When Be₂Ge (space group #225) (under biaxial strain of +2.25% in the (110) plane) is calculated with PBE, the average DOS within approximately ±0.2 eV of the Fermi level is 0.110 states/eV per atom, the energy difference ΔE with respect to the unstrained lattice is 8.158 meV atom⁻¹ and the half-trace of the in-plane stress tensor (compression negative) is 4.417 GPa.
When OsLiGe₂O₆ (space group #225) (lattice parameters set to LiOsPb₂O₆ values) is calculated with PBEsol, the average DOS within approximately ±0.2 eV of the Fermi level is 0.306 states/eV per atom.
We ran PBE on Ti₆BSi₂ (space group #189) (under biaxial strain of +0.8% in the (0001) plane) and found that its average DOS within approximately ±0.2 eV of the Fermi level is 0.652 states/eV per atom, its energy difference ΔE with respect to the unstrained lattice is 1.616 meV atom⁻¹ and its half-trace of the in-plane stress tensor (compression negative) is 2.276 GPa.
When PtCoFe (space group #156) is calculated with r2SCAN, the average DOS within approximately ±0.2 eV of the Fermi level is 0.908 states/eV per atom, the mean carrier speed at the Fermi energy is 3.301 10⁵ m/s, the spin polarisation near the Fermi level is -65.49 % and the maximum spin magnetic moment on a single atom is 3.035 Bohr magnetons.
We ran PBE on PtIrGeSi (space group Pmn21) (+1% uniaxial strain along [010]) and found that its average DOS within approximately ±0.2 eV of the Fermi level is 0.161 states/eV per atom, its energy difference ΔE with respect to the unstrained lattice is 1.217 meV atom⁻¹ and its longitudinal stress in uniaxial tension (+) or compression (−) is 2.505 GPa.
We ran vdW-DF-cx on BaInH₃ (space group #221) and found that its average DOS within approximately ±0.2 eV of the Fermi level is 0.362 states/eV per atom.
We ran PBEsol on Al₃Pt (space group #123) (lattice parameters set to CuAl₃ values) and found that its average DOS within approximately ±0.2 eV of the Fermi level is 0.311 states/eV per atom.
We ran TPSS on CuNi₂ (space group #139) and found that its average DOS within approximately ±0.2 eV of the Fermi level is 1.265 states/eV per atom, its mean carrier speed at the Fermi energy is 2.463 10⁵ m/s, its spin polarisation near the Fermi level is -69.94 % and its maximum spin magnetic moment on a single atom is 0.490 Bohr magnetons.
We ran TPSS on L12 Pd₃Fe (space group #221) and found that its average DOS within approximately ±0.2 eV of the Fermi level is 0.833 states/eV per atom, its mean carrier speed at the Fermi energy is 3.218 10⁵ m/s, its spin polarisation near the Fermi level is -48.10 % and its maximum spin magnetic moment on a single atom is 3.273 Bohr magnetons. Experiment gives it an ordered moment of 2.7 μB (Cu3Au type, for Fe).
We ran optB88-vdW on Si3Ge2 (space group R-3m) and found that its average DOS within approximately ±0.2 eV of the Fermi level is 0.435 states/eV per atom.
We ran PBEsol on MoCo2B4 (space group Immm) (+3% biaxial strain in the (010) plane) and found that its average DOS within approximately ±0.2 eV of the Fermi level is 0.282 states/eV per atom and its half-trace of the in-plane stress tensor (compression negative) is 17.27 GPa.
We ran PBE on NiCrF₄ (space group #65) (remark: not the ground state) and found that its average DOS within approximately ±0.2 eV of the Fermi level is 0.578 states/eV per atom, its spin polarisation near the Fermi level is -50.05 % and its maximum spin magnetic moment on a single atom is 2.999 Bohr magnetons.
We ran LDA on rock-salt ScN (space group #225) (+2.4% [110] uniaxial strain, lateral dimensions fixed) and found that its average DOS within approximately ±0.2 eV of the Fermi level is 0.035 states/eV per atom, its energy difference ΔE with respect to the unstrained lattice is 8.287 meV atom⁻¹ and its longitudinal stress in uniaxial tension (+) or compression (−) is 10.31 GPa.
We ran PBE on YCaPS (space group #123) (under biaxial strain of -1.6% in the (100) plane) and found that its average DOS within approximately ±0.2 eV of the Fermi level is 0.030 states/eV per atom.
We ran PBEsol on γ-CuTi-type AgTi (under biaxial strain of +1.5% in the (001) plane) and found that its average DOS within approximately ±0.2 eV of the Fermi level is 0.444 states/eV per atom.
When SnGe (space group #119) (under biaxial strain of +0.8% in the (001) plane) is calculated with PBEsol, the average DOS within approximately ±0.2 eV of the Fermi level is 0.121 states/eV per atom, the energy difference ΔE with respect to the unstrained lattice is 0.779 meV atom⁻¹ and the half-trace of the in-plane stress tensor (compression negative) is 0.614 GPa.